1. AlLaPdPt (R3m, rhombohedral): r2SCAN bare conduction-electron plasma energy Ep 5.07 eV, minimum unscreened ħω_p over polarizations 4.00 eV, lowest plasmon energy 12.11 eV, localized surface plasmon resonance quality factor −ε1/ε2 at 633 nm 0.46, fraction of incident sunlight absorbed by an opaque specimen 39 %, visible light transmission (VLT) through a 10 nm film 40 %
2. clinopyroxene CaFeGe₂O₆: r2SCAN+U shear modulus μ 41.9 GPa, E-modulus 111 GPa, Poisson's ratio (μ) 0.33, crystal density 4.60 g/cm3, inverse volume compressibility 106 GPa, A^U 0.82